First-principles data

With r²SCAN, we obtain for a Ge dopant on a Ti site (Ge(Ti)) in pentatitanium trisilicide (No. 193) (most stable of the symmetry-inequivalent sites) a local magnetic moment on Ge of 0 Bohr magnetons, a relaxation volume ΔV_rel of -0.5 Å³, a minimum Ge-Ti distance of 2.49 Å and a minimum Ge-Si distance of 2.69 Å.